CsTaS<sub>3</sub> (P6<sub>3</sub>mc, #186)
functional: r2SCAN+rVV10
Ta–S nearest-neighbor distance: 2.32 angstrom
Cs–S nearest-neighbor distance: 3.64 angstrom

Ta6WMo5 (Immm)
functional: r2SCAN
Ta–Mo nearest-neighbor distance: 2.78 angstrom
Ta–W nearest-neighbor distance: 2.79 angstrom

EuAl2Si2O8 (P-3c1)
functional: r2SCAN
Si–O nearest-neighbor distance: 1.59 angstrom
Al–O nearest-neighbor distance: 1.70 angstrom
Eu–O nearest-neighbor distance: 2.60 angstrom

M'-fergusonite holmium tantalate
functional: r2SCAN
Ta–O nearest-neighbor distance: 1.87 angstrom
Ho–O nearest-neighbor distance: 2.27 angstrom

CuZnGa (Pnma, #62)
functional: r2SCAN
Cu–Ga nearest-neighbor distance: 2.45 angstrom
Cu–Zn nearest-neighbor distance: 2.49 angstrom

Al<sub>19</sub>CrO<sub>30</sub> (P1, #1)
functional: r2SCAN+U
Al–O nearest-neighbor distance: 1.83 angstrom
Cr–O nearest-neighbor distance: 1.95 angstrom

GdBi<sub>3</sub>Cr<sub>4</sub>O<sub>12</sub> (Pm, #6)
functional: r2SCAN+U
Cr–O nearest-neighbor distance: 1.98 angstrom
Bi–O nearest-neighbor distance: 2.28 angstrom
Gd–O nearest-neighbor distance: 2.30 angstrom

La3Mg7In2 (R-3m)
functional: r2SCAN
Mg–In nearest-neighbor distance: 2.98 angstrom
nearest-neighbour spacing d(Mg–Mg): 3.06 angstrom
La–In nearest-neighbor distance: 3.57 angstrom
La–Mg nearest-neighbor distance: 3.62 angstrom